First-principles data

LAK ΔSCF on r2SCAN geometries gives an O atom (of a hydroxyl; neighbours Ga at 1.95 Å (which has 5 O), In at 2.20 Å (6 O); H at 0.969 Å; 0.97 Å from the defect) at interstitial H (charge -1; as a hydroxyl; nearest metals Ga at 2.5 Å, In at 2.7 Å, Ga at 2.7 Å, Ga at 2.9 Å and Ga at 2.9 Å) in a-In-Ga-O (cation ratio In:Ga = 1:5) (remark: a learned potential made the glass; metals trap two of the electrons, and in HSE06 such forms are almost never as stable as charge +1; without the cell's charged background, about 0.2 eV higher per unit of positive charge) a ΔBE(O 1s) relative to the O mean in the defect-free film of 0.91 eV.